Computed values

We ran r2SCAN on Pa2AsS (space group P4/mmm) and found that its rigidity modulus is 36.4 GPa and its Young's modulus E is 99.3 GPa.
We ran r2SCAN on TaNbO4 (space group P21) and found that its rigidity modulus is 88 GPa and its Young's modulus E is 236 GPa.
We ran r2SCAN on L12 Mg₃Sn and found that its rigidity modulus is 28 GPa and its Young's modulus E is 71 GPa.
We ran r2SCAN+rVV10 on In₂Ge₂Te (space group I4₁/amd, tetragonal) and found that its rigidity modulus is 19 GPa and its Young's modulus E is 50 GPa.